Simulation summary

With DFT-r2SCAN, we obtain for Li3Pd3Be2 in P-62m a modulus of rigidity (G) of 41 GPa and a Young's modulus of 107 GPa. Calculations on Na3Co(CO3)(PO4) in P21/m with r²SCAN+U yield a modulus of rigidity (G) of 22 GPa and a Young's modulus of 59 GPa. Calculations on Sc3Sb2Se in Immm with r²SCAN+rVV10 yield a modulus of rigidity (G) of 48 GPa and a Young's modulus of 119 GPa. Calculations on Ti2NiSi2 in P4/mbm with DFT-r2SCAN yield a modulus of rigidity (G) of 111 GPa and a Young's modulus of 274 GPa. Calculations on Pb3(AsO4)2 in P21/c with DFT-r2SCAN yield a modulus of rigidity (G) of 25 GPa and a Young's modulus of 64 GPa. With r²SCAN+rVV10, we obtain for HgInAlSe4 in I-4 a modulus of rigidity (G) of 17 GPa and a Young's modulus of 44 GPa. With DFT-r2SCAN, we obtain for Fe3Ni4Ga in I4/mmm a modulus of rigidity (G) of 80 GPa and a Young's modulus of 210 GPa. With DFT-r2SCAN, we obtain for ZrCoCd in Cmcm a modulus of rigidity (G) of 48 GPa and a Young's modulus of 124 GPa.